(010) orthorhombic NiGe2 surface (space group Pnnm), no spin
functional: r2SCAN
work function: 4.48 eV

monoclinic HfSn2O4 (space group P2_1/c)
functional: r2SCAN+rVV10
density: 7.73 g/cm³
energy above competing phases: 45 meV/atom
cohesive energy: 6.02 eV/atom

tetragonal MgCdSiS4 (space group I-4), lithium substitutional on magnesium
functional: the study of a defect (r2SCAN+rVV10, against HSE06's band edges, with one trapped carrier's self-interaction removed)
defect's formation energy in mid-gap, under the growth that favours it: -0.14 eV

monoclinic Ru3Zn (space group C2/m)
functional: r2SCAN
energy of formation: 0.00 eV per atom

antiperovskite Cr3AsN
functional: r2SCAN
density: 6.83 g/cm³
energy above competing phases: 137 meV/atom
cohesive energy: 3.99 eV/atom
states at Fermi level: 0.53 per eV per atom

monoclinic YHf2Zr10C8O8 (space group C2/m)
functional: r2SCAN
density: 6.50 g/cm³
energy above competing phases: 102 meV/atom
cohesive energy: 7.54 eV/atom
states at Fermi level: 0.11 per eV per atom

Mo2Tc2C3 (space group P-6m2)
functional: r2SCAN
net moment: 0.00 μB per atom

(401) orthorhombic Cs2AuH2 surface (space group Cmce)
functional: r2SCAN+rVV10
surface energy: 0.19 J/m²

orthorhombic MgNi2Pt9Zn4 (space group Pmmm)
functional: r2SCAN
energy of formation: -0.48 eV per atom

tetragonal VFe7RuPd (space group P4mm)
functional: r2SCAN
bulk modulus: 180 GPa

tetragonal Tl2PdSnSe4 (space group I4/mcm)
functional: r2SCAN
density: 7.05 g/cm³
energy above competing phases: 11 meV/atom
cohesive energy: 3.17 eV/atom

Zr4NbGe3 (space group I4/mcm), (321) surface
functional: r2SCAN
surface energy: 1.94 J/m²